DFT results

compound, system, method, remark, Ec − ε(1+/1-) [eV]
substitutional fluorine impurity (F_O) in an amorphous oxide of In and Zn in the atomic ratio 1:5, "site: O, original bond lengths: O–Zn 1.98 and 2.01 Å, O–In 2.16 and 2.23 Å", HSE06, a learned potential made the glass; not checked against measurements; one site in one model; in a larger cell the conduction band may take its electrons, -0.91
N on O's site in amorphous In-Ga-Zn oxide (In:Ga:Zn = 2:2:1), "at an O site originally bonded to In at 2.10 Å, In at 2.11 Å, In at 2.16 Å, In at 2.65 Å", HSE06 (relaxed in HSE06), "a learned potential made the glass; not checked against measurements, and a related check on crystals missed; the RPA puts such levels lower in energy; one site in one model", 1.14